With SOGGA, we obtain for a neutral Ta monovacancy in trigonal TaGe2 in P3_112 (calculated in a cell of 27 atoms) a density of states within about 0.4 eV of the Fermi level of 0.329 states/eV per atom.
Calculations on a Si dopant on a Ge site in hexagonal Cu3Ca2Ge in P6_3/mmc (1 out of 6) with HSE06 hybrid DFT (remark: doubtful: it includes the strain energy of another functional's geometry) yield a substitution energy of 0.18 eV.
With r2SCAN meta-GGA, we obtain for the (11-20) surface of rhombohedral SnInAu2 in R3m (t_film = 7.9 Å) a calculated band gap of 0.00 eV.
With PET-OMat-S (machine-learned potential), we obtain for a neutral Pt monovacancy in monoclinic Ga2PtRh3 in P2/m (24-atom supercell, referenced to the pure elements) a formation energy of 1.59 eV.
Calculations on monoclinic Y2Sr2O5 in C2/m with HSE06 hybrid DFT yield a calculated band gap of 4.69 eV.
Calculations on a Mn dopant on a Mo site in β-MoGe2 (1 out of 9) with DFT (PBEsol) yield a density of states within about 0.4 eV of the Fermi level of 0.295 states/eV per atom, a spin polarisation near the Fermi level of 4.21 %, a net spin moment of the cell of 0.245 μB and a largest spin moment on one atom of 0.321 μB.
With r2SCAN meta-GGA, we obtain for the (100) surface of tetragonal ZnRh2Ir in I4/mmm (t_film = 5.7 Å) a density of states within about 0.2 eV of the Fermi level of 1.333 states/eV per atom.
Calculations on a neutral Se vacancy in Ba2TaS2Se2 in I4/mmm (35-atom cell, from the pure elements) with HSE06 hybrid DFT (remark: doubtful: it includes the strain energy of another functional's geometry) yield a formation energy of 3.32 eV.
Calculations on Ti12HfIn3 in Imm2 with SCAN+rVV10 (remark: doubtful: it includes the strain energy of another functional's geometry) yield an energy of mixing from Ti3In and Ti3Hf in the P63/mmc structure of 17.74 meV/atom.
Calculations on a neutral P monovacancy (site 1 of 2) in rhombohedral ZrP in R3m (calculated in a cell of 28 atoms) with HSE12s yield a density of states within about 0.4 eV of the Fermi level of 0.320 states/eV per atom.
With HSE06 hybrid DFT, we obtain for the (010) surface of IrRh in Pmmn (11.4 Å film) a calculated band gap of 0.00 eV.
With DFT (PBEsol), we obtain for monoclinic NbHf2VC4 in C2/m a lattice constant a of 10.45 Å, a lattice constant b of 3.149 Å, a lattice constant c of 5.444 Å, a density of 10.33 g/cm³, a mean distance to the nearest neighbour of 2.188 Å and a β of the conventional cell of 99.89 °.
With DFT (PBEsol), we obtain for NbW2Rh3Al6 in Cmmm a density of states within about 0.4 eV of the Fermi level of 0.508 states/eV per atom, a shear modulus (Hill average) of 76.66 GPa, a Young's modulus (Hill average) of 202.7 GPa, a highest zone-centre vibration of the computed cell of 377.2 cm⁻¹, an energy of mixing from NbRhAl2 and WRhAl2 in the P4/mmm structure of -5.448 meV/atom and a Poisson's ratio (Hill average) of 0.322.
With HLE17, we obtain for the (10-10) surface of trigonal SrBa2S3 in P-3m1 (t_film = 11.4 Å) an electron affinity of 2.54 eV.
Calculations on a neutral Pt monovacancy (site 1 of 2) in orthorhombic Pt3Cs2Te4 in Fmmm (36-atom supercell, referenced to the pure elements) with r2SCAN+D3(BJ)-ATM (remark: doubtful: it includes the strain energy of another functional's geometry) yield a formation energy of 1.75 eV.
With HSE06 hybrid DFT, we obtain for the (010) surface of orthorhombic AlLiSe2 in Pna2_1 (t_film = 12.4 Å) an ionization potential of 6.85 eV.
Calculations on rhombohedral NiCoY2O6 in R-3 with r2SCAN+rVV10 yield a largest spin moment on one atom of 1.492 μB.
Calculations on hexagonal CuAu5 in P-62m with DFT (PBEsol) yield a density of states within about 0.4 eV of the Fermi level of 0.340 states/eV per atom.
With PET-OMAD-S+D3(BJ) (machine-learned potential), we obtain for hexagonal ordered AgBr0.5I0.5 in P6_3mc a volume of 26.5 Å³/atom.
Calculations on the (110) surface of tetragonal Al2Ni2PtCo in P4mm (t_film = 4.0 Å) with HSE06 hybrid DFT (remark: doubtful: it includes the strain energy of another functional's geometry) yield a surface energy of 1.63 J/m2.
With DFT (PBEsol), we obtain for a Zn dopant on a P site in cubic ordered PuAs0.75P0.25 in Pm-3m (1 out of 4) a density of states within about 0.4 eV of the Fermi level of 3.077 states/eV per atom, a spin polarisation near the Fermi level of 95.09 %, a net spin moment of the cell of 82.44 μB and a largest spin moment on one atom of 4.692 μB.
Calculations on a sheet of TiAsS4 in P2/m (1 layer) with DFT-LDA yield a work function of 6.29 eV.
With PET-MAD-S 1.6 (machine-learned potential), we obtain for the (010) surface of triclinic AuSbS2 in P-1 (t_film = 11.6 Å) a surface energy of 0.33 J/m2.
With DFT (PBEsol), we obtain for orthorhombic GaBa2Se in Cmcm a volume of 35.5 Å³/atom.
With r2SCAN meta-GGA, we obtain for Hg substituting for Au in KAuSe in Cmcm (1 in 8) a lattice constant a of 6.492 Å, a lattice constant b of 8.221 Å, a lattice constant c of 6.825 Å, a mean distance from the doped site to its 2 nearest neighbours of 2.803 Å and a change in volume per atom of 1.120 %.
With r2SCAN meta-GGA, we obtain for the (11-20) surface of trigonal ZrHf2C2N in P-3m1 (t_film = 4.9 Å) a density of states within about 0.2 eV of the Fermi level of 0.411 states/eV per atom.
Calculations on the (10-10) surface of hexagonal FeMnSi in P-62m (t_film = 21.8 Å) with HSEsol (remark: doubtful: it includes the strain energy of another functional's geometry) yield a surface energy of 2.21 J/m2.
Calculations on a neutral O monovacancy (6-fold site) in tetragonal TaNiSr2O6 in I4/m (calculated in a cell of 40 atoms) with DFT (PBEsol) yield a density of states within about 0.4 eV of the Fermi level of 0.197 states/eV per atom, a spin polarisation near the Fermi level of 56.81 %, a net spin moment of the cell of 3.974 μB and a largest spin moment on one atom of 1.119 μB.
With r2SCAN+rVV10, we obtain for tetragonal Ni2PdFeMn2 in P4mm (remark: doubtful: it includes the strain energy of another functional's geometry) a formation energy of -0.23 eV/atom.
With N12, we obtain for a sheet of SbTeBr in P3m1 (2 layers) a hole mass (harmonic mean over directions) of 0.891 m_e.
With r2SCAN meta-GGA, we obtain for a Pb dopant on a Ti site in AlTi2N MAX phase (1 out of 16) a density of states within about 0.4 eV of the Fermi level of 0.419 states/eV per atom.
With vdW-DF2, we obtain for neutral Li in an interstitial position in monoclinic GaIn2N3 in Cc (calculated in a cell of 36 atoms) a calculated widest gap near the Fermi level of 0.379 eV and a calculated gap between filled and empty levels of 0.000 eV.